DFT results

r2SCAN meta-GGA predicts that P on the Te site (P_Te) (6-fold site) in a sheet of VTe5 (1 of 30 replaced) has a density of states N(E) averaged over approximately E_F ± 0.4 eV of 0.246 states/eV per atom, a spin polarization near the Fermi level of 32.44 %, a total spin magnetic moment of the cell of 6.269 Bohr magnetons and a maximum local spin moment of 1.643 Bohr magnetons.
When Si0.8C0.2 (alloy, amorphous) is measured, the band gap is 2.0 eV (film, plasma-deposited from SiH4 and C2H4). HSE06 hybrid DFT predicts that the (1 0 1) facet of Si4C [I41/amd, No. 141] (slab thickness = 10.4 Å) has a theoretical energy gap of 0.00 eV.
DFT (PBEsol) gives the (1 0 0) facet of MnInF3 [Ama2, No. 40] (slab thickness = 8.1 Å) (remark: not the ground state) an average nearest-neighbor distance of 2.038 Å, a film thickness t from the outermost nuclear positions of 6.763 Å and a separation of the closest pair of atoms of 1.902 Å.
DFT (PBEsol) predicts that Ca on the K site (Ca_K) in FeKFr2F6 [Fm-3m, No. 225] (1 of 4 replaced) has an a of 9.006 Å, an average distance from the dopant site to its 6 nearest neighbors of 2.338 Å and a volumetric strain based on volume per atom of -2.532 %.
r2SCAN meta-GGA gives Cr on the Mn site (Cr_Mn) in Fe4Mn [R-3m, No. 166] (1 of 7 replaced) (remark: doubtful) an energy of substitution of -2.41 eV.
PET-OMat-S (machine-learned potential) gives W on the Cd site (W_Cd) in stannite SnCdCu2Te4 (1 of 4 replaced) an energy of substitution of 3.10 eV.
r2SCAN+rVV10 gives Sn substituting for Al (6-fold site) in a sheet of Al2S3 (1 in 8) a theoretical width of the largest electronic gap close to E_F of 1.673 eV and a theoretical E_LUMO − E_HOMO of 0.000 eV.
r2SCAN meta-GGA predicts that a neutral Be vacancy defect (v_Be) (site 2 of 2) in Zn2CdBeS4 [Cm, No. 8] (32-atom simulation cell) has a total spin magnetic moment of the cell of 1.999 Bohr magnetons and a maximum local spin moment of 0.371 Bohr magnetons.
DFT (PBEsol) predicts that La on the Ba site (La_Ba) in MgCa2Ba [C2/m, No. 12] (1 of 8 replaced) has a density of states N(E) averaged over approximately E_F ± 0.4 eV of 1.136 states/eV per atom.
DFT (PBEsol) predicts that the (0 1 0) facet of PtNbGe [Pnma, No. 62] (slab thickness = 5.9 Å) has a density of states N(E) averaged over approximately E_F ± 0.2 eV of 0.788 states/eV per atom.
vdW-DF3-opt2 gives the (10-11) surface of Cu6Zn [R-3] (8.5 Å film) a density of states N(E) averaged over approximately E_F ± 0.2 eV of 0.344 states/eV per atom.
rMS-RPBEl predicts that P on the O site (P_O) in RaB2SnO6 [R-3, No. 148] (1 of 18 replaced) (remark: doubtful: it includes the strain energy of another functional's geometry) has an energy of substitution of 5.66 eV.
r2SCAN meta-GGA predicts that the (0 1 0) facet of PtBa6As2 [C2/m, No. 12] (slab thickness = 4.6 Å) (remark: doubtful: it includes the strain energy of another functional's geometry) has a specific surface energy of 0.46 J m-2.
GW (G0W0@r2SCAN) gives the (1 0 0) facet of silver zinc phosphate [I-4, No. 82] (slab thickness = 7.7 Å) a theoretical energy gap of 5.38 eV.
r2SCAN meta-GGA predicts that a neutral Sc vacancy defect (v_Sc) in In3Ru2Sc3 [P31m, No. 157] (24-atom simulation cell) has a density of states N(E) averaged over approximately E_F ± 0.4 eV of 0.684 states/eV per atom.
DFT-LDA predicts that a neutral He interstitial in Ti2VB2 [P4/mbm] (30-atom cell, from the pure elements) (remark: doubtful: it includes the strain energy of another functional's geometry) has a formation enthalpy of 2.29 eV.